* BaHgSn in P63/mmc, (10-13) surface: r²SCAN (remark: perhaps lowered by a distortion) γ_surf 0.63 J/m²
* triclinic (BF₃)(CF₄)₂(SeF₄) in No. 1, (102) slab: r2SCAN+D4 γ_surf 0.02 J/m²
* monoclinic Cu₃AlGeS₅(001) surface in No. 4: r²SCAN γ_surf 0.28 J/m²
* CF4 in I-43m, (321) surface: r2SCAN+rVV10 γ_surf 0.07 J/m²
* monoclinic Cs₂TeSeS(001) surface in No. 9: r2SCAN+rVV10 γ_surf 0.27 J/m²
* orthorhombic ordered InAs₀.₇₅P₀.₂₅(010) surface in No. 25: r2SCAN+rVV10 γ_surf 0.71 J/m²
* Ca2ScPt7P3 in I-4m2, (118) surface: r²SCAN γ_surf 1.33 J/m²
* KTaSe2 in P63/mmc, (0001) surface: r2SCAN+rVV10 γ_surf 0.61 J/m²
* rhombohedral CaNbN₂(101̄4) surface in No. 166: r²SCAN γ_surf 0.88 J/m²
* monoclinic ZnGaAlGeN₄(230) surface in No. 7: r²SCAN γ_surf 2.03 J/m²
* tetragonal Be₇SiN₆(103) surface in No. 115: r²SCAN (remark: may be polar) γ_surf 2.15 J/m²
* monoclinic Tl₂Ta₃NbO₁₁(111) surface in No. 15: r²SCAN γ_surf 0.87 J/m²
* hexagonal NaGeN(101̄1) surface in No. 186: r²SCAN (remark: may be polar) γ_surf 0.98 J/m²
* tetragonal KPtSi₂P(110) surface in No. 107: GGA-PBEsol γ_surf 0.69 J/m²
* NF3 in P213, (210) surface: r2SCAN+rVV10 γ_surf 0.08 J/m²
* rhombohedral Sb₂SeS₂(011̄8) surface in No. 160: r2SCAN+rVV10 γ_surf 0.26 J/m²
* monoclinic Cs₃GaS₃(101̄) surface in No. 12: r²SCAN γ_surf 0.20 J/m²
* monoclinic Cs₄Hg₃ZnIn₂Al₂Te₁₂(110) surface in No. 15: r²SCAN γ_surf 0.22 J/m²
* cubic Tb₂Hf₂O₇(111) surface in No. 227: r²SCAN (remark: may be polar) γ_surf 1.64 J/m²
* tetragonal NbZn₂Ga(113) surface in No. 131: r²SCAN γ_surf 1.87 J/m²
* tetragonal CsAlSn₄Ge(112) surface in No. 119: r²SCAN γ_surf 0.44 J/m²
* tetragonal CdGa₂SnP₄(110) surface in No. 111: r²SCAN γ_surf 0.75 J/m²
* monoclinic Zn₇InCrSn₃ON₁₁(001) surface in No. 6, no spin: r²SCAN γ_surf 0.95 J/m²
* TiTaO3N in P212121, (110) surface: r²SCAN γ_surf 1.38 J/m²